First-principles data

We ran r²SCAN on CuAu-ordered GaInSb2 (remark: doubtful: it includes the strain energy of another functional's geometry) and found that its ΔE_mix vs. F-43m InSb and F-43m GaSb is 17.85 meV per atom.
When cubic GaIn3Sb4 in P-43m, no. 215 is calculated with LDA, the ΔE_mix vs. F-43m InSb and F-43m GaSb is 10.86 meV per atom.